| Compound | Symmetry | Method | Result | experimental value |
|---|---|---|---|---|
| NbFeP | F-43m | r2SCAN | single-crystal elastic constant C44 113.7 GPa; Poisson's ratio ν_H in the Hill approximation 0.279; polycrystalline longitudinal sound velocity 7.321 km/s; polycrystalline transverse sound velocity 4.052 km/s; Debye temperature (elastic) 556.7 K | - |
| Zr5CN4 | R-3m | PET-OMAD-S (machine-learned potential) | single-crystal elastic constant C44 171.6 GPa; Poisson's ratio ν_H in the Hill approximation 0.251; polycrystalline longitudinal sound velocity 7.584 km/s; polycrystalline transverse sound velocity 4.376 km/s; Debye temperature (elastic) 632.2 K | - |
| VMnZnAl9 | P-6m2, #187 | SevenNet-0 (machine-learned potential) | single-crystal elastic constant C44 9.09 GPa | - |
| rutile iridium oxide | - | PET-OMAD-S (machine-learned potential) | single-crystal elastic constant C44 113.7 GPa; Poisson's ratio ν_H in the Hill approximation 0.343 | - |
| Cr3Ge2 | P-6m2, #187 | PET-OMat-S (machine-learned potential) | single-crystal elastic constant C44 57.48 GPa; Poisson's ratio ν_H in the Hill approximation 0.145; polycrystalline longitudinal sound velocity 4.749 km/s; polycrystalline transverse sound velocity 3.061 km/s; Debye temperature (elastic) 413.5 K | - |
| In4Te2SeS | P3m1, #156 | PBE+D3(BJ) | single-crystal elastic constant C44 10.75 GPa; Poisson's ratio ν_H in the Hill approximation 0.285 | - |
| CdO (cadmium oxide) | P63mc, #186 | PBE | single-crystal elastic constant C44 16.55 GPa; Poisson's ratio ν_H in the Hill approximation 0.406; polycrystalline longitudinal sound velocity 4.310 km/s; polycrystalline transverse sound velocity 1.714 km/s; Debye temperature (elastic) 225.2 K | CdO (NaCl type, Fm-3m): Debye temperature 255 K (298 K, diffraction, X-ray Debye-Waller factors) |
| Ru | Fm-3m | LDA | single-crystal elastic constant C44 286.6 GPa; Poisson's ratio ν_H in the Hill approximation 0.249; polycrystalline longitudinal sound velocity 7.142 km/s; polycrystalline transverse sound velocity 4.128 km/s; Debye temperature (elastic) 578.0 K | Ru (hcp, P63/mmc): Poisson's ratio 0.25, longitudinal speed of sound 6534 m/s, transverse speed of sound 3740 m/s, or 3.74 km/s; Ru (hexagonal, P63/mmc): Debye temperature 600 K (approximate) |